Compound; System; Method; Remark; Result
α-cristobalite SiO₂(101) surface with 4.9 single silanols/nm²; "etch step (*O)Si(OH)3 + H2O(g) + NH3(g) → *OH + NH3(g) + Si(OH)4(g) (H2O breaking the last Si-O back bond, with NH3 as the proton's relay; once the site has reacted with 2 H2O), 1.63 nm² slab model"; HSE06-D3(BJ)//r2SCAN+rVV10 with a CCSD(T) cluster correction; not checked against measurements; "E_coads (both molecules before reaction, negative when bound) -1.18 eV; reaction energy ΔE_r (free reactants → free products) 0.74 eV; reaction energy before product desorption (relative to isolated reactants) -0.77 eV; combined desorption energy of the two volatile products 1.52 eV"
Si(100) 2×1 with each dimer OH-capped on one atom and H-capped on the other, the OH-capped atoms all on the same side of the row; etch step (*Si)2(*SiH)Si(OH) + H2O(g) + H2O(g) → (*Si)2Si(OH)2 + *SiH2 + H2O(g) (H2O breaking the Si-Si dimer bond, with a second H2O as the proton's relay), A = 1.18 nm² per surface cell; RPBE//r2SCAN+rVV10; not checked against measurements; "E_coads of both molecules before reaction (negative if bound) -0.65 eV; reaction energy ΔE = E(separated products) − E(separated reactants) -0.29 eV; ΔE from separated reactants to adsorbed products, prior to desorption -0.23 eV; energy change on desorption of the gaseous product -0.06 eV"
β-Si3N4(0001) with 6.0 NH2 and 6.0 NH per nm²; "etch step (*N)2GeF2 + HF(g) + H2O(g) → (*N)GeF3···*NH + H2O(g) (HF adding across the Ge-N back bond, with H2O as the proton's relay; once the site has reacted with 1 HF; Ge in place of the reacting Si atom; the site also has a dative bond to *NH2), 1.50 nm² cell"; HSE06-D3(BJ)//r2SCAN+rVV10; "not checked against measurements; a lower adsorbed state, with the proton already passed, may exist"; E_coads (both molecules before reaction, negative when bound) -1.20 eV
H-Ge(111) surface with each top Ge atom singly terminated; etch step (*Ge)3GeH + H2O(g) + NH3(g) → (*Ge)3Ge(OH) + H2(g) + NH3(g) (H2O replacing H, with NH3 as the proton's relay), 1.25 nm² slab model; rev-vdW-DF2//r2SCAN+rVV10; not checked against measurements; "E_coads (both molecules before reaction, negative when bound) -0.54 eV; reaction energy ΔE_r (free reactants → free products) -0.05 eV; reaction energy before product desorption (relative to isolated reactants) -0.33 eV; combined desorption energy of the two volatile products 0.28 eV"